Crystal	System	Theory	Remark	Flat-lying to heaped or upright conversion energy [eV]
InP(110)-supported Mn_4 cluster (bare support)	before reaction with the surface	DFT-PBEsol	the same calculation in r2SCAN+rVV10 missed its lab check; may include a change of the surface itself; an atom lies within the surface; rests on an intact structure that is metastable against reacting with the surface; its magnetic state differs between methods; the flat form isn't level	-1.00
supported bismuth cluster of 3 atoms on uncovered CoSi2(111) (Si-Co-Si trilayer-terminated)	before reaction with the surface	r2SCAN+rVV10	this method missed its lab check; a larger cell may hold a lower, longer shape	2.22
4-atom magnesium nucleus on α-cristobalite SiO2(101) bearing 4.9 single (non-geminal) silanols per nm²	before reaction with the surface	HSE06+D3(BJ)//r2SCAN+rVV10	the same calculation in r2SCAN+rVV10 missed its lab check; may include a change of the surface itself	-0.62
Zn_2 on Ru(0001)-(2×2)-O (0.25 ML, hcp sites)	before reaction with the surface	RPBE	the same calculation in r2SCAN+rVV10 missed its lab check	0.41
Zn_3/ML-WS2 (ML = monolayer)	before reaction with the surface	rev-vdW-DF2	the same calculation in r2SCAN+rVV10 missed its lab check; the heaped form may be barely stable, or a saddle	0.28
a 4-atom Sb cluster on θ-TaN(0001), with a full layer of NH in the places of the next N	unreacted with the surface	DFT-PBEsol	the same calculation in r2SCAN+rVV10 missed its lab check; an idealized termination	-1.60
Re_6 on β-Si3N4(10-10) (4.5 NH2 nm⁻² and 4.5 NH nm⁻²)	before reaction with the surface	DFT-PBEsol	the same calculation in r2SCAN+rVV10 missed its lab check; may include a change of the surface itself	-4.95
2-atom Rh cluster adsorbed on Si(111) whose top Si atoms each carry one CH3	before reaction with the surface	HSE06+D3(BJ)//r2SCAN+rVV10	the same calculation in r2SCAN+rVV10 missed its lab check; may include a change of the surface itself; an atom lies within the surface; the lowest form lies wholly beneath the top layer; the two forms lie at unlike depths, so it's no preference of shape	5.76
a 3-atom Mn cluster on hydroxylated monoclinic HfO2(-111), with 2.3 terminal OH and 2.3 bridging OH per nm²	unreacted with the surface	rev-vdW-DF2	the same calculation in r2SCAN+rVV10 missed its lab check	0.65
GaAs(110)-supported Sb_2 cluster (bare support)	before reaction with the surface	rev-vdW-DF2	the same calculation in r2SCAN+rVV10 missed its lab check	0.94
a 3-atom Re cluster on hydroxylated α-Al2O3(0001), with 15.3 bridging OH per nm²	unreacted with the surface	DFT-PBEsol	the same calculation in r2SCAN+rVV10 missed its lab check; may include a change of the surface itself; the flat form isn't level	-0.91